We ran hybrid DFT (HSE06) on a Mn–O defect pair (Mn_Ga–O_N) in hexagonal GaN (charge +1, spin 2, about Cs symmetry, nucleus: Ga with 4 N at 1.94 to 1.97 Å, 3.18 Å from the atom with the most spin, mean of 2 alike) (remark: the isotropic part lacks core polarization) and found that its principal ⁶⁹Ga hyperfine value (smallest in size) is 15.4 MHz, its principal ⁶⁹Ga hyperfine value (middle in size) is 15.7 MHz and its principal ⁶⁹Ga hyperfine value (largest in size) is 19.2 MHz.